an O vacancy with added 2 H near the interface of amorphous HfO2 on amorphous SiO2, 5.5 Å into the amorphous SiO2 from interface 1 by HSE06 (remark: one site in one model) -> net spin magnetic moment in charge state +1 1 μB, peak single-atom spin from Hirshfeld population analysis, on Si, in the +1 charge state 0.53 μB
O vacancy with 2 F atoms added near the interface between Al2O3 and Al0.25Ga0.75N(0001), 0.8 Å into the amorphous Al2O3 from interface 1, the Ga face, (0001), of Al0.25Ga0.75N against Al2O3 by HSE06 (remark: one site in one model) -> net spin magnetic moment in charge state 0 0.00 μB
interstitial O near the interface of amorphous HfO2 on amorphous Al2O3, 0.9 Å into the amorphous Al2O3 from interface 2, bonded to 2 O at charge +2, bonded to 2 Al + 2 Hf at charge -2 by HSE06 (remark: one site in one model; the defect moves or rebonds away from this site) -> net spin magnetic moment in charge state -2 0.00 μB, nearest-neighbour distance of the O atom (O–Al), q = -2 1.741 Å, IAO charge of the O atom, charge state -2 -0.83 e
Si dangling bond (backed by three C) with B in place of the Si near the interface of nitrided SiO2 on the polar faces of 4H-SiC, 0.7 Å into the 4H-SiC from interface 1, the Si face, (0001), of 4H-SiC against nitrided SiO2 by HSE06 (remark: one site in one model) -> net spin magnetic moment in charge state -2 0.00 μB, nearest-neighbour distance of the B atom (B–C), q = -2 1.694 Å, IAO charge of the B atom, charge state -2 -0.25 e
V_O with NH added, near the amorphous La2O3/amorphous SiO2 interface, 0.5 Å into the amorphous La2O3 from interface 1 by HSE06 (remark: one site in one model) -> net spin magnetic moment in charge state 0 0.00 μB
O vacancy with 2 H atoms added near the interface between Al2O3 and GaN(0001), 2.7 Å into the amorphous Al2O3 from interface 1, the Ga face, (0001), of GaN against Al2O3 by HSE06 (remark: one site in one model) -> net spin magnetic moment in charge state 0 0.00 μB
Se substituted for the threefold-coordinated N of a dangling bond backed by three Ga, near the interface of SiO2 with the polar faces of GaN, 1.1 Å into the GaN from interface 2, the N face, (000-1), of GaN against SiO2 by HSE06 (remark: one site in one model) -> net spin magnetic moment in charge state 0 0.00 μB, nearest-neighbour distance of the Se atom (Se–Ga), q = 0 2.317 Å, IAO charge of the Se atom, charge state 0 0.04 e
P on Si's site with added H near the interface of SiO2 on Si(001), 7.8 Å into the Si from interface 1 by HSE06 (remark: one site in one model; the passivant doesn't stay bonded at the defect) -> net spin magnetic moment in charge state +2 0.00 μB
OH on S's site in free-standing monolayer GeS (puckered) by HSE06 (remark: such sites, shapes and spins missed their lab check) -> overall spin moment when the charge is +1 0.0 μB, overall spin moment when the charge is 0 1 μB, overall spin moment when the charge is -1 0.0 μB
N replacing O, plus added H, near the interface of an amorphous SiO2 layer on amorphous InGaZnO4, 6.3 Å into the amorphous InGaZnO4 from interface 2 by HSE06 (remark: one site in one model) -> net spin magnetic moment in charge state +2 0.00 μB
interstitial Cu near the interface of amorphous Al2O3 on amorphous InGa3Zn2O8, 1.0 Å into the amorphous InGa3Zn2O8 from interface 2, bonded to 4 O at charge +3, bonded to 2 O at charge +1 by HSE06 (remark: one site in one model; the defect moves or rebonds away from this site) -> net spin magnetic moment in charge state +2 1 μB, nearest-neighbour distance of the Cu atom (Cu–O), q = +2 1.886 Å, IAO charge of the Cu atom, charge state +2 1.31 e, peak single-atom spin from Hirshfeld population analysis, on Cu, in the +2 charge state 0.72 μB
a Ga dangling bond (backed by two As and one O) with Si in place of the Ga near the interface of Al2O3 on Ga-terminated GaAs(001), 0.7 Å into the GaAs from interface 1, the upper cation-terminated (001) face of GaAs against Al2O3 by HSE06 (remark: one site in one model) -> net spin magnetic moment in charge state -1 1 μB, nearest-neighbour distance of the Si atom (Si–As), q = -1 2.407 Å, IAO charge of the Si atom, charge state -1 -0.01 e, peak single-atom spin from Hirshfeld population analysis, on Si, in the -1 charge state 0.54 μB